{"formula": "clean wz-ZnO(101̄0) surface", "case": "ordered monolayer of the thiol C12H10S (R-SH → RS* + H*, R = biphenyl-4-yl, H* on a surface anion), 2.98 molecules/nm², 1 per cell", "xc": "rev-vdW-DF2", "average number of bonds between adsorbate and surface, N_b [per molecule]": 2, "avg. bond length, adsorbate S to substrate Zn [Å]": 2.41}
{"formula": "clean rhodium (111) surface", "case": "ordered monolayer of the phosphonic acid C6H7O3P (R-PO(OH)2 → RPO3* + H2, R = phenyl), 4.6 molecules/nm², 2 per cell", "xc": "rev-vdW-DF2", "average number of bonds between adsorbate and surface, N_b [per molecule]": 3, "avg. bond length, adsorbate O to substrate Rh [Å]": 2.03}